formula; system; functional; remark; shortest bond from adsorbate H to surface Al [Å]
atomic H adsorbed on Al-terminated θ-CuAl2(001) precovered with 4.1 CH3 per nm²; slab area 1.46 × 10⁻¹⁴ cm² per cell; rev-vdW-DF2; the surface itself rearranges; 1.65